First-principles data

DFT (PBEsol) predicts that Co4GeSi [P4/mmm] (on the lattice of Pt4GeSi) has an average nearest-neighbor distance of 2.439 Å and an average Co-site bond length (4 nearest neighbors) of 2.501 Å.
HSEsol predicts that Cu2LiRbBr4 [I222] has a bulk elastic modulus of 11 GPa.
hybrid DFT (HSE06) gives Ir2CaBaGe6 [Amm2] (at a pressure of 3 GPa) an electronic density of states near the Fermi level (within about 0.2 eV) of 0.304 states/eV per atom.
LDA (VWN) predicts that Cu5AgPt2 [P4/mmm] has an electronic density of states near the Fermi level (within about 0.2 eV) of 0.411 states/eV per atom.